First-principles data

When Cl replacing O complexed with F replacing O (Cl_O–F_O) in α-aluminum oxide (R3̄c, #167) (charge +1, spin 1/2, about C1 symmetry, nucleus: Cl with 4 Al at 2.17 to 2.30 Å, part of the defect, 3.86 Å from the atom with the most spin) is calculated with PBEsol on HSE06 geometries (remark: this charge is never the stable one; the isotropic part lacks core polarization; in a test radical the isotropic part was over 25% off the all-electron value), the isotropic ³⁵Cl hyperfine coupling a is 45.8 MHz and the axial ³⁵Cl hyperfine coupling b (A∥ = a + 2b) is 1.22 MHz.